{"compound": "MoC", "space_group": "F4̄3m, #216", "method": "DFT-PBEsol", "density of states within about 0.2 eV of the Fermi level [states/eV per atom]": 0.586, "mean Fermi velocity [10⁵ m/s]": 3.986}
{"compound": "CoAgCu₂", "space_group": "P4/mmm, #123", "system": "at 2.5 GPa", "method": "DFT-PBEsol", "density of states within about 0.2 eV of the Fermi level [states/eV per atom]": 0.818, "spin polarisation near the Fermi level [%]": -67.71, "largest spin moment on one atom [μB]": 1.615}
{"compound": "TaWCo₆", "space_group": "P4/mmm, #123", "method": "DFT-PBEsol", "density of states within about 0.2 eV of the Fermi level [states/eV per atom]": 0.976, "largest spin moment on one atom [μB]": 0.000}
{"compound": "Ni₄ZnO₅", "space_group": "Immm, #71", "system": "-2.25% biaxial strain in the (001) plane, other dimensions held", "method": "DFT-PBEsol", "remark": "doubtful", "density of states within about 0.2 eV of the Fermi level [states/eV per atom]": 0.391, "spin polarisation near the Fermi level [%]": -2.76, "largest spin moment on one atom [μB]": 1.334, "energy relative to the unstrained cell [meV/atom]": -15.59, "mean in-plane stress, positive in tension [GPa]": -12.48}
{"compound": "Pb₂Ge₂Se₃Te₃", "space_group": "Cm, #8", "method": "SCAN", "density of states within about 0.2 eV of the Fermi level [states/eV per atom]": 0.442}
{"compound": "VNbC₂", "space_group": "P6̄m2, #187", "system": "-3% biaxial strain in the (0001) plane, other dimensions held", "method": "revPBE", "density of states within about 0.2 eV of the Fermi level [states/eV per atom]": 0.553, "mean Fermi velocity [10⁵ m/s]": 3.707, "energy relative to the unstrained cell [meV/atom]": 40.46, "mean in-plane stress, positive in tension [GPa]": -22.37}
{"compound": "Ag6ZnSn", "space_group": "Pmm2", "system": "at 10 GPa", "method": "DFT-PBEsol", "density of states within about 0.2 eV of the Fermi level [states/eV per atom]": 0.304}
{"compound": "BaSnO₂S", "space_group": "P4/mmm, #123", "method": "DFT (r2SCAN)", "remark": "doubtful", "density of states within about 0.2 eV of the Fermi level [states/eV per atom]": 0.053}
{"compound": "W3Mo2", "space_group": "C2/m", "system": "-2% biaxial strain in the (010) plane", "method": "DFT-PBEsol", "density of states within about 0.2 eV of the Fermi level [states/eV per atom]": 0.527}
{"compound": "SiSe₂", "space_group": "P6₃/mmc, #194", "method": "r2SCAN+D3(BJ)", "remark": "doubtful: it relaxed to a cell whose proportions differ from the given one's by over 8%", "density of states within about 0.2 eV of the Fermi level [states/eV per atom]": 0.273, "energy relative to the Ibam structure [meV/atom]": 532.8}
{"compound": "Zr₂NbO₆", "space_group": "Immm, #71", "method": "DFT-PBE", "density of states within about 0.2 eV of the Fermi level [states/eV per atom]": 0.626}
{"compound": "C15 ZrV2", "space_group": "Fd-3m", "system": "-0.5% biaxial strain in the (110) plane", "method": "AM05", "density of states within about 0.2 eV of the Fermi level [states/eV per atom]": 1.880}